According to r²SCAN, Y2Ti3O9 [Pnma, #62] has a bulk elastic modulus of 179 GPa.
According to r²SCAN, TiGa3 [I4/mmm, #139] has a shear modulus of elasticity of 67 GPa and a Young modulus of 167 GPa.
According to DD-r²SCANH with spin-orbit coupling, Be2GeS4 [P-42m, #111] has a theoretical energy band gap of 2.57 eV.
At the r²SCAN with independent particles and G0W0's gap, where absorption reaches 1 per μm level, Li2Ca7Mg12P12S2 [P3m1, #156] (gap: G0W0, wavelength: 589, thickness: 500) (remark: by direct transitions alone, 1.67 eV above the indirect gap) shows a photon energy at α = 1 × 10⁴ cm⁻¹ of 3.71 eV.
At the r²SCAN level, Na2W2O7 [Ima2] shows a ΔEf of -2.29 eV per atom. Experiment gives Na2W2O7 (Cmce) a formation enthalpy of -2401 kJ/mol.
According to HSE06, Mg2Zn5Al2O14H14Br4Cl2F4 [P-1, #2] has a theoretical smallest valence-to-conduction band separation at the same k-point of 3.11 eV and a theoretical band gap including spin-orbit coupling of 2.94 eV.
At the r²SCAN+rVV10 level, CdInGaSnP4 [P222, #16] (temperature: 300) shows a largest principal value of the r2SCAN BTE lattice thermal conductivity tensor at room temperature of 26.59 W m-1 K-1, a Tr(κL)/3 of the isotopically pure material at room temperature (BTE, r2SCAN functional) of 28.13 W m-1 K-1, a four-phonon scattering rate of heat-carrying phonons normalized to their total rate at room temperature (Boltzmann equation, r2SCAN functional) of 20.4 %, a phonon MFP at 50% of cumulative κL at room temperature from the Boltzmann transport equation with r2SCAN of 282.1 nm, a lattice thermal conductivity along the a axis at room temperature from the Boltzmann transport equation with r2SCAN of 26.59 W m-1 K-1 and a b-axis lattice thermal conductivity at room temperature from the Boltzmann transport equation with r2SCAN of 24.88 W m-1 K-1.
At the PBEsol level, YPtSbO6 [P312] shows a D_calc of 7.31 g/cc and an energy relative to competing phases of -3 meV atom⁻¹.
At the r²SCAN level, ScNb2GeC [Cmcm, #63] (spin-orbit: if heavy) shows a phonon-limited resistivity at room temperature along the most conductive direction (r2SCAN, with any spin-orbit correction) of 22.62 μΩ cm, a resistivity anisotropy ρ_max/ρ_min (r2SCAN, with any spin-orbit correction) of 3.04, a ρph(77 K) from Ziman's formula (r2SCAN, with any SOC correction) of 4.76 μΩ cm, a temperature coefficient of the phonon-limited resistivity at room temperature (r2SCAN, with any spin-orbit correction) of 0.390 % per K, a Drude relaxation time at room temperature (r2SCAN, with any spin-orbit correction) of 10.1 fs and a Drude plasma energy at the r2SCAN level, with any correction for the spin-orbit interaction of 3.58 eV.
At the Boltzmann equation in the hybrid HSE06 level, tetragonal LiBO2 (temperature: 300) shows a mean phonon thermal conductivity at room temperature from Boltzmann transport with the HSE06 hybrid functional of 36.12 W m-1 K-1, a phonon thermal conductivity κph in the direction where it is lowest, from the Boltzmann equation with HSE06 at room temperature of 35.12 W m-1 K-1, an anisotropy factor κ_lat(max)/κ_lat(min) at room temperature from the BTE with the HSE06 hybrid functional of 1.09, an average fractional linewidth Γ/ω at room temperature from the HSE06 phonon BTE of 0.80 % and a HSE06 BTE fraction of phonon thermal conductivity arising from intermode tunneling at room temperature of 1.00 %.
At the r²SCAN level, the (010) facet of V5Se2S6 [C2/m, #12] shows an E_surf of 0.68 J/m2.
According to r²SCAN, RaIn4Te7 [Pc] has a ΔEf of -0.73 eV per atom.
At the r²SCAN level, RaAg2GeS4 [I222, #23] shows a magnetic moment of 0.00 μ_B/atom.
According to r²SCAN, YNiSi2 [Cmcm] (spin-orbit: if heavy) has a phonon-limited resistivity at room temperature along the most conductive direction (r2SCAN, with any spin-orbit correction) of 14.65 μΩ cm, a resistivity anisotropy ρ_max/ρ_min (r2SCAN, with any spin-orbit correction) of 1.92, a ρph(77 K) from Ziman's formula (r2SCAN, with any SOC correction) of 2.13 μΩ cm, a temperature coefficient of the phonon-limited resistivity at room temperature (r2SCAN, with any spin-orbit correction) of 0.388 % per K, a Drude relaxation time at room temperature (r2SCAN, with any spin-orbit correction) of 11.8 fs and a Drude plasma energy at the r2SCAN level, with any correction for the spin-orbit interaction of 4.79 eV.
According to r²SCAN+U, RaNiO3 [P63/mmc, #194] (temperature: 300) has a r²SCAN+U Boltzmann transport lattice thermal conductivity κ_lat along [001] at room temperature of 55.28 W m-1 K-1.
According to PBEsol, V2GaB [P63/mmc, #194] has a D_calc of 6.23 g/cc, an energy relative to competing phases of 188 meV atom⁻¹ and a Fermi-level density of states of 0.32 per eV per atom.
At the r²SCAN+rVV10 level, the (010) facet of TlSn2Br5 [P21/c, #14] shows an ionisation energy of 6.43 eV.
At the r²SCAN level, CmVO4 [P21/c, #14] shows a shear modulus of elasticity of 45 GPa and a Young modulus of 120 GPa.
According to phonons at Γ and the response to a field (r²SCAN+U), Cs2NiO4 [Pnma, #62] (temperature: 600, bands: hse06, carriers: holes, doping: 19) has a low-frequency dielectric constant used as input to AMSET of 7.8 and an effective phonon energy for polar optical scattering of 20 meV.
At the a photodiode's simulation (drift-diffusion, with HSE06's gap and carriers and r²SCAN's spectrum) level, MgSnSbAs [I212121, #24] (wavelength: 850, thickness: 1000, diameter: 20, bias: 1, gap: HSE06, bands: hse06) shows a photodiode cut-off frequency of 36.71 GHz, a photodiode quantum efficiency (QE) at 850 nm of 98 %, a bandwidth × quantum efficiency of 36.10 GHz and a saturation current density J_sat of 2825.5 A/cm².
According to r²SCAN, Hf2Nb7V2Tc [P4/mmm] has an atomic volume of 17.6 Å³ per atom.
According to r²SCAN+U, Ni2(SO4)3 [R-3] has a ΔEf of -1.31 eV per atom.
According to G0W0@r²SCAN, SrInSn4 [Immm, #71] (start: r²SCAN) has a τe at 2 eV (G₀W₀) of 10.1 fs, an electron inelastic mean free path λ at 2 eV in the G0W0 approximation of 9.4 nm, a G0W0 quasiparticle lifetime of holes 2 eV below the Fermi level of 7.1 fs, a G0W0 hole inelastic mean free path at 2 eV of 4.9 nm and an electron inelastic mean free path λ at 5 eV in the G0W0 approximation of 1.5 nm.
At the r²SCAN level, SiO2 [P6/mcc, #192] shows a ΔEf of -2.99 eV per atom. In the lab, SiO2 (phase not stated) shows a formation enthalpy of -910.9 kJ/mol (298 K).